[r²SCAN] RbNi(CN)2Br in I4/mmm, tetragonal: ρ = 3.19 g/cm^3
[r²SCAN] BaPd2In2 in I4/mmm, tetragonal: ρ = 7.76 g/cm^3
[r2SCAN+rVV10] CaAu2GeSe2S2 in C2 (remark: elastically unstable): ρ = 6.17 g/cm^3
[r²SCAN] NpPd3 in Pm-3m: ρ = 13.2 g/cm^3